compound, case, method, remark, result
"4H-SiC(000-1), otherwise H-terminated", "reaction Cl* + H* → HCl(g) (recombinative desorption) at two neighbouring top atoms (C-Cl and C-H), periodic surface cell, 0.98 nm²", HSE06-D3(BJ)//r2SCAN+rVV10, not checked against measurements, E_rxn to fully separated products 3.69 eV
amorphous phase of In-Ga-Zn-O with 2:3:1 cation stoichiometry, "Ga atom (bonded to 4 O; 3.76 Å from the defect) at interstitial H (charge -1; as H on metal; nearest metals Ga at 1.6 Å, In at 2.2 Å, Ga at 3.0 Å, Zn at 3.0 Å and Ga at 3.3 Å)", LAK on r2SCAN geometries, such values missed their lab check; a learned potential made the glass; usually not the lowest form at this charge; includes a lasting rearrangement of the glass, ⁷¹Ga quadrupolar coupling constant C_Q -12.4 MHz
the reaction CH3N(CH)CCH2* → CH3N(CH)CCH* + H* on Al/Co-terminated CoAl(110), -, RPBE//rev-vdW-DF2, -, reaction barrier measured from the adsorbed reactant 0.41 eV
antimony-doped wurtzite AlN (4.17% of cation sites), "fully relaxed Al46Sb2N48 supercell, one special quasi-random structure", LDA, the same calculation in r2SCAN+rVV10 missed its lab check, electromechanical coupling factor kt² 3.6 %
amorphous oxide of In and Ga in the atomic ratio 3:1, "O atom (bonded to 3 In and 1 Ga; 3.26 Å from the defect) at interstitial H (charge +1; as a hydroxyl; nearest metals In at 2.6 Å, In at 2.6 Å, Ga at 2.8 Å, In at 2.8 Å and In at 3.2 Å)", HSE06 on r2SCAN geometries, such values missed their lab check; a learned potential made the glass; includes a lasting rearrangement of the glass, ¹⁷O quadrupole coupling C_Q (eQV_zz/h) -2.27 MHz
amorphous phase of In-Ga-Zn-O with 3:1:1 cation stoichiometry, "In atom (with a share of the trapped electrons; neighbours O at 2.08, 2.26, 2.30 and 2.30 Å; nearest metal Zn at 2.89 Å; 1.92 Å from the defect) at an O vacancy (charge 0; the missing O was bonded to 2 In and 1 Zn; nearest metals In at 1.7 Å, Zn at 1.8 Å, In at 1.9 Å, In at 3.3 Å and Zn at 3.3 Å)", LAK on r2SCAN geometries, "such values missed their lab check, which had only other elements; a learned potential made the glass; it may ionize in a larger cell; includes a lasting rearrangement of the glass", ¹¹⁵In nuclear quadrupole coupling constant (C_Q) -370 MHz; ηQ 0.51
atomistic model 4 of SiO2 on the basal planes of 4H-SiC, "added F atom (bonded to 1 C at 1.39 Å; 0.5 Å into the amorphous SiO2 from the interface at the Si face (0001) of 4H-SiC) at a C dangling bond (backed by three C, a C on a Si site of the top layer) with added F (charge 0; 0.2 Å into the 4H-SiC from the interface at the Si face (0001) of 4H-SiC) in a stack", r2SCAN ΔSCF on HSE06 geometries, atoms' shifts narrowly missed their lab check; one small model of the interface, "XPS binding energy of F 1s with respect to the valence band edge of 4H-SiC, calibrated to a single experimental line 684.53 eV"
"the third transition state in the aqueous cleavage of the Si-O bond of SiF-O at a corner of the cage Si4O6, whose other corners bear H (a cluster model of SiO2) by HF2⁻", "3 further explicit waters, etchant at 1 mol/L, associative path; at this point: Si-O breaks and H transfer", ωB97M-V/SMD//B3LYP-D4, -, WBI(Si–O_leaving) 0.37; partial charge on the central Si from IAO population analysis 1.92 e; intrinsic atomic orbital (IAO) charge of the departing oxygen -0.92 e
reduced-density amorphous InGaZnO4 (ρ = 5.24 g cm⁻³), "O atom (bonded to 1 In, 1 Ga and 1 Zn; to 2 In and 1 Zn without the defect; 1.66 Å from the defect) at an O vacancy (charge +2; the missing O was bonded to 1 In, 1 Ga and 1 Zn; nearest metals Ga at 2.1 Å, In at 2.4 Å, Zn at 2.4 Å, Zn at 2.8 Å and In at 3.2 Å)", HSE06 on r2SCAN geometries, such values missed their lab check; a learned potential made the glass, ¹⁷O quadrupole coupling C_Q (eQV_zz/h) 4.65 MHz
the gas-phase dissociation NbCl4 → NbCl3 + Cl, -, ωB97M-V//ωB97X-D3(BJ), not checked against measurements, bond dissociation energy at 0 K 4.06 eV
"ZrO2 in the tetragonal P42/nmc structure with Zn replacing 3.12% of the cations, charge-balanced by vacancies on 1.56% of the O sites", "0% biaxial strain relative to the polar phase's (001) plane, lowest-energy orientation for this phase, one Zr31ZnO63 SQS cell", r2SCAN+rVV10, not checked against measurements, short lattice constant of the pseudocubic cell 5.058 angstrom; middle pseudocubic lattice parameter 5.080 angstrom; maximum pseudocubic lattice parameter 5.264 angstrom
reaction Ru(acac)3* → Ru(acac)2* + acac* on Ru(0001) precovered with 1.3 acac per nm², "1.59 nm² cell, acac: acetylacetonate", rev-vdW-DF2, "the barrier may be too high, as the path starts above the reactants' lowest state; DFT didn't follow the whole path", "d(Ru–O) at the transition state for the bond being cleaved 2.08 angstrom; modulus of the imaginary harmonic frequency of the transition structure on a rigid slab 60 cm⁻¹; Q_ads^TS (Bader, net) -1.35 e; ZPE difference between transition state and initial state 0.05 eV"